r2SCAN+rVV10 run on orthorhombic Y₂BeO₄ (#62) finished: energy separation to the next conduction band at the CBM = 0.49 eV, minimum VB1–VB2 splitting over states near the VBM = 0.00 eV, hole effective mass in the lightest direction = 1.36 m_0, mh* along the heaviest direction = 5.20 m_0, splitting between the spin-up and spin-down valence band maxima = 0.00 eV, VB1–VB2 splitting at the VBM = 0.14 eV
r2SCAN run on tetragonal Ca₂Mg₂As₂O (#139) finished: energy separation to the next conduction band at the CBM = 1.19 eV, minimum VB1–VB2 splitting over states near the VBM = 0.00 eV, hole effective mass in the lightest direction = 0.40 m_0, mh* along the heaviest direction = 4.65 m_0, splitting between the spin-up and spin-down valence band maxima = 0.00 eV, VB1–VB2 splitting at the VBM = 0.00 eV
r2SCAN+rVV10 run on elpasolite caesium silver bismuth bromide finished: energy separation to the next conduction band at the CBM = 2.31 eV, minimum VB1–VB2 splitting over states near the VBM = 0.60 eV, hole effective mass in the lightest direction = 0.41 m_0, mh* along the heaviest direction = 0.41 m_0, splitting between the spin-up and spin-down valence band maxima = 0.00 eV, VB1–VB2 splitting at the VBM = 0.70 eV
r2SCAN run on benitoite-type BaSi₄O₉ finished: energy separation to the next conduction band at the CBM = 0.99 eV, minimum VB1–VB2 splitting over states near the VBM = 0.11 eV, hole effective mass in the lightest direction = 1.19 m_0, mh* along the heaviest direction = 6.05 m_0, splitting between the spin-up and spin-down valence band maxima = 0.00 eV, VB1–VB2 splitting at the VBM = 0.20 eV